Computed values

C₁₀H₉CuN₂O₈ (space group P1̄)
functional: r2SCAN+rVV10
nearest neighbours (H–O): 0.97 Å
nearest neighbours (N–H): 1.03 Å
nearest neighbours (H–C): 1.08 Å
nearest neighbours (C–O): 1.22 Å
nearest neighbours (N–C): 1.33 Å
nearest neighbours (C–C): 1.38 Å

Y₅Al (space group Cmmm)
functional: DFT-r2SCAN
nearest neighbours (Y–Al): 3.37 Å
nearest neighbours (Y–Y): 3.37 Å

Pd₂Zn₃Al (space group C2/c)
functional: DFT-r2SCAN
nearest neighbours (Zn–Zn): 2.55 Å
nearest neighbours (Pd–Zn): 2.58 Å
nearest neighbours (Zn–Al): 2.63 Å

Nb8W (space group I4/mmm)
functional: DFT-r2SCAN
nearest neighbours (Nb–W): 2.81 Å
nearest neighbours (Nb–Nb): 2.85 Å

La₅Sb₂As₂ (space group Cmce)
functional: r2SCAN+rVV10
nearest neighbours (La–As): 3.08 Å
nearest neighbours (La–Sb): 3.20 Å

SrCaI4 (space group P2/m)
functional: r2SCAN+rVV10
nearest neighbours (Ca–I): 3.14 Å
nearest neighbours (Sr–I): 3.26 Å

Ag3NbF8 (space group C222)
functional: r2SCAN+rVV10
nearest neighbours (Nb–F): 1.90 Å
nearest neighbours (Ag–F): 2.09 Å

NaCuOsO5 (space group C2/c)
functional: DFT-r2SCAN
nearest neighbours (Os–O): 1.83 Å
nearest neighbours (Cu–O): 1.87 Å
nearest neighbours (Na–O): 2.36 Å

BaN (space group C2/m)
functional: r2SCAN+rVV10
nearest neighbours (N–N): 1.31 Å
nearest neighbours (Ba–N): 2.57 Å

Ca2NiRuGe2 (space group P-4m2)
functional: DFT-r2SCAN
nearest neighbours (Ni–Ge): 2.46 Å
nearest neighbours (Ru–Ge): 2.46 Å
nearest neighbours (Ca–Ge): 3.04 Å

Ba6RhAu3 (space group P21/c)
functional: DFT-r2SCAN
nearest neighbours (Ba–Rh): 2.99 Å
nearest neighbours (Ba–Au): 3.21 Å

Mn₃Al₉Ge (space group P6₃/mmc)
functional: DFT-r2SCAN
nearest neighbours (Mn–Al): 2.44 Å
nearest neighbours (Mn–Ge): 2.48 Å

NdRhSi₂ (space group Cmcm)
functional: DFT-r2SCAN
nearest neighbours (Rh–Si): 2.35 Å
nearest neighbours (Nd–Si): 3.18 Å

La₆MgAg₅ (space group Immm)
functional: DFT-r2SCAN
nearest neighbours (La–Ag): 3.18 Å
nearest neighbours (La–Mg): 3.39 Å

Ni14CuGe (space group Amm2)
functional: DFT-r2SCAN
nearest neighbours (Ni–Ge): 2.46 Å
nearest neighbours (Ni–Ni): 2.46 Å
nearest neighbours (Ni–Cu): 2.47 Å

Ca₂Pd₂Pt₂P₃ (space group I4̄m2)
functional: DFT-r2SCAN
nearest neighbours (Pt–P): 2.31 Å
nearest neighbours (Pd–P): 2.48 Å
nearest neighbours (Ca–P): 3.09 Å

Co₂Se₃ (space group R3̄c)
functional: DFT-r2SCAN
nearest neighbours (Co–Se): 2.35 Å

ErAgW₂O₈ (space group C2/m)
functional: DFT-r2SCAN
nearest neighbours (W–O): 1.77 Å
nearest neighbours (Er–O): 2.27 Å
nearest neighbours (Ag–O): 2.32 Å

LiAuF₄ (space group C2/c)
functional: DFT-r2SCAN
nearest neighbours (Au–F): 1.93 Å
nearest neighbours (Li–F): 1.95 Å

Rb3La3HfTe8 (space group R-3m)
functional: r2SCAN+rVV10
nearest neighbours (Hf–Te): 2.94 Å
nearest neighbours (La–Te): 3.21 Å
nearest neighbours (Rb–Te): 3.62 Å

Ag₃VTe₄ (space group Pmn2₁)
functional: r2SCAN+rVV10
nearest neighbours (V–Te): 2.49 Å
nearest neighbours (Ag–Te): 2.74 Å

KSr₃PtO₆ (space group R3̄c)
functional: DFT-r2SCAN
nearest neighbours (Pt–O): 2.02 Å
nearest neighbours (K–O): 2.57 Å
nearest neighbours (Sr–O): 2.57 Å

Ac₃Cu₂AlO₉ (space group P3̄m1)
functional: DFT-r2SCAN
nearest neighbours (Al–O): 1.91 Å
nearest neighbours (Cu–O): 1.96 Å
nearest neighbours (Ac–O): 2.75 Å

La₃BeSbS₇ (space group P6₃)
functional: DFT-r2SCAN
nearest neighbours (Be–S): 2.14 Å
nearest neighbours (Sb–S): 2.51 Å
nearest neighbours (La–S): 2.80 Å